Cu₃Al (No. 71) was studied in HSEsol, where its calculated band gap equals 0.00 eV.

A neutral Se-on-Sn antisite (Se_Sn) (site 2 of 2) in Pb₄Sn₂Se₅Te (No. 156) (pure-element reservoirs, 36-atom supercell) was studied in DFT (PBEsol), where its E_f equals 1.81 eV.

Within r2SCAN meta-GGA, In on the Zn site (In_Zn) in La₂ZnVO₆ (No. 148) (1 out of 4) is found to have a lattice constant a of 5.628 Å, a lattice constant c of 13.44 Å, a mean distance between the dopant and its 6 nearest neighbours of 2.126 Å and a volumetric strain based on volume per atom of 2.129 %.

Within optB86b-vdW, a neutral Mg interstitial in MgNiSi (P4/nmm) (48-atom cell, from the pure elements) (remark: doubtful: it includes the strain energy of another functional's geometry) is found to have an E_f of 0.98 eV.

the (100) Zr₄TiIn₃ surface (No. 139) (10.8 Å slab) was studied in r2SCAN meta-GGA, where its surface energy σ equals 1.47 J m⁻².

Within r2SCAN meta-GGA, MgHgZn₂Te₃Se (No. 1) is found to have an average electron effective mass of 0.11 m_e.

Within DFT-LDA, TaMo3C4 (Pm-3m) is found to have a ΔHf of -0.10 eV atom⁻¹.

Within DFT-LDA, W3VSe5Te3 (Pm) (remark: doubtful: it includes the strain energy of another functional's geometry) is found to have a ΔHf of -0.36 eV atom⁻¹.

Ti₈AlS₉ (No. 9) (middle dopant pair) was studied in r2SCAN meta-GGA, where its density of electronic states g(E) within roughly 0.4 eV on either side of the Fermi level equals 0.371 states/eV per atom.

The (0001) surface of Au6GeBi2 (P-3m1) (12.3 Å film) was studied in HSE06 hybrid DFT (remark: doubtful: it includes the strain energy of another functional's geometry), where its surface energy σ equals 0.54 J m⁻².

Within DFT (PBEsol), Zn on the Ta site (Zn_Ta) in TaB₂ (No. 164) (1 out of 18) is found to have a density of electronic states g(E) within roughly 0.4 eV on either side of the Fermi level of 0.304 states/eV per atom.

Within r2SCAN meta-GGA, cubic Laves phase ZrIr₂ is found to have a density of electronic states g(E) within roughly 0.4 eV on either side of the Fermi level of 0.921 states/eV per atom.

Heusler Co₂MnGa (No. 225) was studied in DFT-LDA, where its density of electronic states g(E) within roughly 0.4 eV on either side of the Fermi level equals 0.706 states/eV per atom, its spin polarization P close to the Fermi level equals 64.98 % and its maximum local spin moment equals 2.485 Bohr magnetons. Measurements on it find an ordered moment of 3 μB (L21, for Mn).

ordered BaSe₀.₈Te₀.₂ (No. 71) was studied in DFT (PBEsol), where its calculated band gap equals 1.60 eV.

Li₂CdSiSe₃Te (No. 8) was studied in DFT (PBEsol), where its mean atomic volume equals 24.9 Å³ per atom.

Within HSE06 hybrid DFT, Pb on the In site (Pb_In) in AuIn (No. 194) (1 out of 16) (remark: doubtful) is found to have a ΔE_sub of 0.34 eV.

Within DFT (PBEsol), a neutral Ni-on-Al antisite in Zr2Ir2NiCuAl2 (P-4m2) (32-atom cell) is found to have a density of electronic states g(E) within roughly 0.4 eV on either side of the Fermi level of 0.658 states/eV per atom.

Within HSE06 hybrid DFT, the (110) IrRhZnAl surface (No. 216) (6.3 Å slab) (remark: doubtful) is found to have a density of electronic states g(E) within roughly 0.2 eV on either side of the Fermi level of 0.359 states/eV per atom.

A 2D slab of InCrS₃ was studied in r2SCAN+rVV10, where its IP equals 6.58 eV.

A neutral missing As atom (v_As) (site 5 of 6) in ordered Ga₀.₃₇₅Al₀.₆₂₅As (No. 25) (64-atom simulation cell) was studied in r2SCAN+D3(BJ), where its calculated widest gap in the density of states around EF equals 0.995 eV and its calculated HOMO-LUMO gap equals 0.000 eV.

Within BEEF-vdW, the (100) CdZn₄SeTe₄ surface (No. 44) (6.4 Å slab) is found to have an EA of 3.90 eV.

Within DFT-LDA, MgLa₂Cu₃Zn₄ (No. 115) is found to have a density of electronic states g(E) within roughly 0.4 eV on either side of the Fermi level of 0.717 states/eV per atom.

The (101) surface of ScZr4In5 (P4/mmm) (9.3 Å film) was studied in r2SCAN+D3(BJ), where its density of electronic states g(E) within roughly 0.2 eV on either side of the Fermi level equals 0.781 states/eV per atom.

Within HSE06 hybrid DFT, Sn on the Tl site (Sn_Tl) (10-fold site) in Sr₅Tl₃ (No. 69) (1 out of 12) is found to have a density of electronic states g(E) within roughly 0.4 eV on either side of the Fermi level of 0.808 states/eV per atom.

Br on the O site (Br_O) (next to 2 Sc and 1 Ta) in wolframite-type ScTaO₄ (1 out of 16) was studied in r2SCAN+D3(BJ), where its total spin magnetic moment of the cell equals 1 Bohr magnetons.

A neutral missing Ca atom (v_Ca) in SrCaZn₂As₃ (No. 2) (pure-element reservoirs, 28-atom supercell) was studied in SevenNet-0 (machine-learned potential), where its E_f equals 3.16 eV.

Within DFT (PBEsol), a neutral missing S atom (v_S) in La₂Nb₂O₅S₂ (No. 139) (pure-element reservoirs, 33-atom supercell) is found to have an E_f of 3.98 eV.

Within r2SCAN+D3(BJ)-ATM, S on the Se site (S_Se) (next to 3 Ba, 2 Ca and 1 Sr) in Ba₂SrCaSe₄ (No. 10) (1 out of 24) (remark: doubtful: it includes the strain energy of another functional's geometry) is found to have a ΔE_sub of -0.19 eV.

Within r2SCAN meta-GGA, a neutral missing B atom (v_B) (site 1 of 2) in La₃B₄ (No. 71) (35-atom simulation cell) is found to have a density of electronic states g(E) within roughly 0.4 eV on either side of the Fermi level of 0.644 states/eV per atom.

the (110) Zr₂MnRh surface (No. 123) (4.5 Å slab) was studied in DFT (PBEsol) (remark: doubtful: a missing or small moment may come from starting with too little spin, or none), where its surface energy σ equals 1.99 J m⁻².

the (101̄0) HfPdAs surface (No. 189) (11.5 Å slab) was studied in SevenNet-0 (machine-learned potential), where its surface energy σ equals 1.05 J m⁻².

Within DFT-LDA, Ca₄PtAu (No. 123) is found to have a density of electronic states g(E) within roughly 0.2 eV on either side of the Fermi level of 0.432 states/eV per atom.